First-principles data

GGA-PBEsol run on ilmenite-type MgGeO3 (space group R-3) finished: mean electron mass = 0.33 m_e
GGA-PBEsol run on Sr3ZrTiO7 (space group I4mm) finished: mean electron mass = 0.66 m_e
GGA-PBEsol run on Ca2ScNbO6 (space group P4/mmm) (remark: doubtful) finished: mean electron mass = 0.41 m_e
GGA-PBEsol run on TaVO5 (space group P21/m), -2% uniaxial strain along [100] (remark: doubtful) finished: mean electron mass = 4.06 m_e